TiN(100) (bare) versus OH-terminated a-Al2O3 at 7.2 per nm², initial uptake of bis(ethylbenzene)molybdenum with no inhibitor, precursor partial pressure 10 Pa
functional: transition-state theory on optB88-vdW//r²SCAN+rVV10 (no better than guessing on published processes)
remark: r2SCAN+rVV10 missed its lab check on sticking probabilities; first steps on ideal surfaces, not a film's selectivity; one patch of a glass that a learned potential made; the limits are for a further step that takes 1 s or no time; the slab has a lower form; this approach missed its lab check on selectivity; uptake on Al2O3 may be too low; uptake on TiN(100) may be too high
lower limit of log10 of the uptake rate on TiN(100) over that on Al2O3 (150 °C): -3.6
lower limit of log10 of the uptake rate on TiN(100) over that on Al2O3 (250 °C): 2.6
lower limit of log10 of the uptake rate on TiN(100) over that on Al2O3 (350 °C): 2.3
upper limit of log10 of the uptake rate on TiN(100) over that on Al2O3 (150 °C): 7.0
upper limit of log10 of the uptake rate on TiN(100) over that on Al2O3 (250 °C): 5.4
upper limit of log10 of the uptake rate on TiN(100) over that on Al2O3 (350 °C): 6.8